Simulation summary

Calculations on a vacancy of O in hexagonal La2O3 [P-3m1] (charge -1, spin 1/2, on the O site with 6 La at a mean 2.73 Å, about C3v symmetry, nucleus: La with 6 O at 2.37 to 2.85 Å, 3.72 Å from the atom with the most spin, mean of 3 alike) with r²SCAN on HSE06 geometries (remark: this charge is never the stable one; the defect's images may have set the spin's place) yield a Voronoi atomic spin population ρ of 0.079 electrons.

With transition-state theory on HSE06-D3(BJ)//r²SCAN+rVV10, we obtain for (cyclopentadienyl)tris(dimethylamido)hafnium adsorbed on amorphous SiO2 surface bearing 4.1 OH groups per nm² (cell footprint 1.45 nm², gas pressure set to 10 Pa) (remark: not checked against measurements; one patch of a glass that a learned potential made; the slab has a lower form) a log10 of the fractional coverage of physisorbed or chemisorbed intact molecules in equilibrium with the gas at 250 °C, not counting reactions of -4.2.

Calculations on a Hf atom (in Cl3Hf; bonded to 3 Cl, and to 4 Si and 3 Co of the surface) of reacted HfCl4 (split into Cl3Hf (on Co and Si) and Cl (on Co and Si)) on (111)-oriented CoSi2 with a bare surface ending in the atomic planes Si, Co, Si (adsorption density 0.91 nm⁻²) with r²SCAN+rVV10 (remark: other products may be lower) yield a minimum Hf–Cl bond length of 2.33 Å, a Hf-Cl bond length (max) of 2.51 Å, a minimum adsorbate–substrate bond length d(Hf–Si) of 2.68 Å, a longest adsorbate–surface Hf–Si bond of 3.05 Å, a minimum adsorbate–substrate bond length d(Hf–Co) of 2.93 Å and a longest adsorbate–surface Hf–Co bond of 3.14 Å.

Calculations on the reaction CHNH2* → CNH2* + H* on Ru(10-15) with harmonic transition-state theory on RPBE//rev-vdW-DF2 yield a log10 of the rate constant of the forward reaction in s⁻¹ at 200 °C of 9.1, a log10 of the rate constant of the forward reaction in s⁻¹ at 300 °C of 9.7, a log10 of the rate constant of the forward reaction in s⁻¹ at 400 °C of 10.2 and a log10 k_b (s⁻¹ per site, unit coverages) at 300 °C of 5.4.

Calculations on an O vacancy near the interface of amorphous HfO2 on amorphous In3GaZn2O8 (0.5 Å into the amorphous In3GaZn2O8 from interface 2) with DFT-HSE06 (remark: one site in one model; one charge is only metastable; the glass itself may hold the carrier; the defect moves or rebonds away from this site; a lower structure may be missing; this method missed its lab check) yield a (+2/0) charge transition level above the VBM of amorphous In3GaZn2O8 of 3.09 eV.

With LC-ωPBE-D3(BJ)/SMD//B3LYP-D4, we obtain for the oxidative reaction of H2O2 with the Si–H bond of Si(GeH3)2(SiH3)–H (a molecular model of SiGe) in aqueous medium (3 additional explicit water molecules, 1 M etchant, single-step oxidation, alternative to the lowest pathway found) (remark: this method missed its lab check) a ΔG‡ at 25 °C (maximum rise in G from the reactants or any prior minimum) of 201.3 kJ/mol.

Calculations on bis(tert-butylimido)bis(dimethylamido)molybdenum adsorbed on a full inhibitor layer of bis(dimethylamino)dimethylsilane (bound by SiMe2(NMe2)2 → SiC6H17N2* + ½ H2; 2.0 per nm²) on clean Mo(110) (slab cell with a surface area of 1.54 nm²) with optB88-vdW//r²SCAN+rVV10 (remark: not checked against measurements) yield an adsorption energy of the intact molecule, negative when bound of -1.02 eV.

With PBEsol on HSE06 geometries, we obtain for an oxygen-site vacancy (V_O) in rutile titanium dioxide (charge +1, spin 1/2, about Cs symmetry, nucleus: O with 3 Ti at 1.87 to 2.00 Å, 2.0 Å from the atom with the most spin) (remark: the defect's images may have set the spin's place; its structure isn't quite that of the measured centre; the sign means little, as η is near 1) a quadrupolar coupling constant χ of oxygen-17 of -1.10 MHz.

With HSE06 on r²SCAN+rVV10 geometries, we obtain for an anti-aligned PtS2 bilayer in the AbC AcB registry (registry given bottom first, anions in caps) (remark: not checked against measurements) a highest valence-band energy minus the top-side vacuum energy, at 0.25 of the way from the Γ point to the K point of -6.433 eV, a contribution of layer 1 from the bottom to the valence band maximum of 53 %, a contribution of layer 2 from the bottom to the valence band maximum of 47 %, a conduction band minimum (CBM) relative to the top-side vacuum level, at 0.50 of the way from Γ to M of -4.488 eV, a CBM weight on layer 1 from the bottom of 42 % and a CBM weight on layer 2 from the bottom of 58 %.

Calculations on the acid dissociation [Zn(C2H5O7P2)(H2O)4]⁻ ⇌ [Zn(C2H4O7P2)(H2O)4]²⁻ + H⁺ in aqueous solution (ligand, in any protonation state: 1-hydroxyethane-1,1-diphosphonate) with r²SCAN-D4/SMD//B3LYP-D4 with 12 explicit outer waters (remark: the same calculation in ωB97M-V/SMD missed its lab check; the method's mean absolute error on like measurements is 2.6 log units) yield an acid ionization constant (pK_a) at 25 °C of 5.4.

Calculations on chromium on the silicon site (Cr_Si) in 4H-silicon carbide [P63mc, hexagonal] (4H polytype, charge +1, spin 1/2, on the hexagonal site of Si, about C1 symmetry, nucleus: C with 1 Cr at 1.89 Å and 3 Si at 1.91 Å, 1.89 Å from the atom with the most spin) with DFT-HSE06 yield a principal ¹³C hyperfine coupling constant of smallest magnitude of -22.1 MHz, a ¹³C hyperfine tensor eigenvalue with the second-largest absolute value of -31.7 MHz, an A(¹³C) principal value (largest in magnitude) of -33.3 MHz and a core polarisation term of the ¹³C isotropic HFCC of 7.79 MHz.

Calculations on an N-Ga3 dangling bond near the polar GaN/SiO2 interfaces (0.8 Å into the GaN from interface 2, the N face, (000-1), of GaN against SiO2, total charge 0, reaction: N• + H2 → N-H + H) with RPBE (remark: one path at one site in one model; a higher saddle may be missing; not checked against measurements) yield a ΔE‡ (forward) of 0.89 eV and a reverse reaction barrier of 1.07 eV.

Calculations on adsorbed HF on a bare monoclinic ZrO2 (001) surface (coverage 0.93 per nm², reacted: split into F (on Zr) and H (on O), 1 F-H bond opened) with HSE06-D3//r²SCAN+rVV10 (remark: not checked against measurements; the surface is metastable, as it has a lower form) yield a reaction energy for chemisorption from the gas, with reaction at the surface (negative = exothermic) of -3.05 eV.

With LAK on r²SCAN geometries, we obtain for 3C-SiC:In (F-43m, [In] = 1.8×10²¹ cm⁻³, 3.7% of C sites) (periodically repeated neutral dopants, lattice constants fixed at the undoped r2SCAN values, no SOC) (remark: not checked against measurements) a theoretical mean energy of the second-lowest majority-spin impurity band in the gap (above the valence band edge) of 1.96 eV, a theoretical bottom of the second-lowest majority-spin impurity band in the gap (above the valence band edge) of 1.60 eV, a theoretical top of the second-lowest majority-spin impurity band in the gap (above the valence band edge) of 2.31 eV, a filling of the second-lowest majority-spin impurity band in the gap of 98 %, a share on In of the second-lowest majority-spin impurity band in the gap of 31 % and a weight of the second-lowest majority-spin in-gap impurity band on the atoms neighboring In of 25 %.

With rev-vdW-DF2 on r²SCAN+rVV10 geometries, we obtain for one H2 molecule in amorphous Al2O3 (at one cell's bottleneck, in a ring of 5 Al and 5 O atoms, centred 1.77 Å from the nearest atom of the undisturbed glass, closest contact H to O 1.76 Å) (remark: not checked against measurements; a learned potential made the glass) an activation energy of permeability (peak of the lowest-barrier path across the glass, gas-phase reference) of 1.61 eV and an energy barrier for diffusion along the easiest path through the glass (highest point minus lowest-energy site) of 1.59 eV.

Calculations on an O atom (bonded to 2 In and 1 Ga; 2.97 Å from the defect) at interstitial H (charge -1; as a hydroxyl; nearest metals Ga at 2.3 Å, Ga at 2.6 Å, In at 2.9 Å, Ga at 2.9 Å and Zn at 3.0 Å) in InGaZnO4 (amorphous, quench rate = 270 K/ps) with DFT-r2SCAN (remark: not checked against measurements; a learned potential made the glass; metals trap two of the electrons, and in HSE06 such forms are almost never as stable as charge +1; includes a lasting rearrangement of the glass; without the cell's charged background, about 0.2 eV higher per unit of positive charge; with the core hole its sign may differ) yield an O 1s XPS binding energy shift (initial-state approximation) referenced to the mean of all O sites in the defect-free film of -0.66 eV and a ΔE_B(O 1s, initial state) with respect to the same site in the defect-free cell of -0.30 eV.

Calculations on the reaction Rh(Me-amd)* → Rh* + Me-amd* on Rh(111) (Me-amd: N,N'-dimethylacetamidinate) with r²SCAN+rVV10//rev-vdW-DF2 (remark: the same calculation in rev-vdW-DF2 missed its lab check; the saddle has no imaginary mode on a rigid slab; the slab's lower magnetic state isn't used) yield a reaction barrier measured from the adsorbed reactant of 0.14 eV.

Calculations on silicon on the carbon site (Si_C) in Ti2CN [I41/amd, tetragonal] (alloy with ordered site occupancies) with DFT-r2SCAN (remark: not checked against measurements) yield a dissolution energy of Si with bulk Si and diamond as reference states of 4.76 eV.

With r²SCAN ΔSCF, we obtain for the nitrogen–aluminum complex (N_O–Al_In) in bixbyite indium oxide [Ia-3, cubic] (charge +1, on the In site with 6 O at 2.13 to 2.23 Å, atom: Al with 1 N at 1.93 Å and 5 O at 1.94 to 2.01 Å, part of the defect) (remark: such values missed their lab check, which had only other elements) an Al 2p core-level shift with respect to Al_In in the 0 charge state of 0.26 eV, an initial-state Al 2p binding-energy shift with respect to the Al_In defect with charge 0 of 0.29 eV and a core-hole screening contribution to the Al 2p binding-energy shift with respect to substitutional Al_In with charge 0 of -0.03 eV.

Calculations on the reaction Ni(Me-amd)* + H* → Ni* + HMe-amd* on Si-terminated NiSi2(111) (HMe-amd: N,N'-dimethylacetamidine, Me-amd: N,N'-dimethylacetamidinate) with rev-vdW-DF2 (remark: this method missed its lab check) yield an energy barrier measured from the isolated adsorbed reactants of 1.63 eV.

Calculations on the unimolecular decomposition of the free SnH2(NH3) cation to H + SnH(NH3)⁺ with ωB97M-V//ωB97X-D3(BJ) (remark: not checked against measurements) yield an energy change on dissociation at 0 K of 1.56 eV.

With DFT-r2SCAN, we obtain for Ni5Ga3 [Cmmm, orthorhombic] (in the setting with a < b) (remark: not checked against measurements) a ballistic-limit conductance per cross-sectional area, current crossing the (001) plane of 0.590 ×10¹⁵ S/m², a ballistic-limit conductance per cross-sectional area, current crossing the (100) plane of 0.645 ×10¹⁵ S/m², a ballistic-limit conductance per cross-sectional area, current crossing the (010) plane of 0.484 ×10¹⁵ S/m², a ballistic-limit conductance per cross-sectional area, current crossing the (110) plane of 0.570 ×10¹⁵ S/m², a ballistic-limit conductance per cross-sectional area, current crossing the (101) plane of 0.594 ×10¹⁵ S/m² and a ballistic-limit conductance per cross-sectional area, current crossing the (011) plane of 0.580 ×10¹⁵ S/m².

With r²SCAN+rVV10, we obtain for polar orthorhombic (Pca21) Hf0.5Zr0.5O2 with La on 12.5% of the cation sites, Ge on 6.25% of the cation sites and compensating vacancies on 3.12% of the O sites (stress-free, one quasi-random Hf13Zr13La4Ge2O62 cell) an ε_r^S (static, mean) of 24.9, a static dielectric constant along the long a axis at fixed strain of 22.5, an ε_22(0), electronic plus ionic, at fixed strain of 25.8 and a κ along the polar axis c (static, fixed strain) of 26.3.

With HSE06 on r²SCAN geometries, we obtain for an H atom (neighbours In at 1.77 Å (which has 4 O), Zn at 1.93 Å (4 O); nearest O at 2.43 and 2.78 Å) at an O vacancy holding one H (charge +1; as H on metal; the missing O was bonded to 2 In and 1 Zn; nearest metals In at 1.9 Å, Zn at 2.3 Å, In at 2.6 Å, Ga at 2.9 Å and Ga at 3.3 Å) in a-In–Ga–Zn–O with cation ratio In:Ga:Zn = 3:2:1 (remark: such values missed their lab check, which had only other elements; a learned potential made the glass; includes a lasting rearrangement of the glass) a ²H quadrupole coupling C_Q (eQV_zz/h) of 0.071 MHz and a η (EFG) of 0.12.